DFT results

Calculations on ordered W0.375Mo0.625N (No. 12) with DFT-PBE (remark: doubtful: the cells may differ in a second way, such as a distortion that only some of them made, so their differences needn't come from the stated change) yield an E_f of -0.34 eV per atom.
With PBE+U, we obtain for Cr2FeO5 (No. 38) an E_f of -1.98 eV per atom.
Calculations on TiSiC2 (Cm) with PET-OMat-S (machine-learned potential) yield an E_f of -0.11 eV per atom.
Calculations on ZrHfMo4N6 (P-3m1) with DFT-PBEsol yield an E_f of -0.88 eV per atom.
Calculations on P4Zn (No. 14) with DFT-PBEsol yield an E_f of -0.11 eV per atom.
Calculations on C2HfTa (No. 187) with PET-OMat-S (machine-learned potential) yield an E_f of -0.60 eV per atom.
With MACE-MPA-0 (machine-learned potential), we obtain for CrTaNb4N6 (P3m1) an E_f of -0.93 eV per atom.
Calculations on HfZr2N3 (P-3m1) with DFT-PBEsol yield an E_f of -1.93 eV per atom.